ZrB2 (P6/mmm), AlB2-type, uniaxial tension along [10-10], other stress components relaxed by r²SCAN => d(B–B) (most elongated B–B bond, tensile strain ε = 0%) 1.829 angstrom, d(B–B) (most elongated B–B bond, tensile strain ε = 1%) 1.850 angstrom, d(B–B) (most elongated B–B bond, tensile strain ε = 2.5%) 1.884 angstrom, d(B–B) (most elongated B–B bond, tensile strain ε = 5%) 1.949 angstrom, d(B–B) (most elongated B–B bond, tensile strain ε = 7.5%) 2.040 angstrom, d(B–B) (most elongated B–B bond, tensile strain ε = 8.8%) 2.100 angstrom